Simulation summary

optB88-vdW predicts that BiYO<sub>2</sub>Te [I4mm] (+2.4% [100] uniaxial strain, lateral dimensions fixed) has a computed band gap of 0.76 eV. GW (G0W0@PBE) gives GeSiO4 [C2] a computed smallest direct gap of 7.426 eV.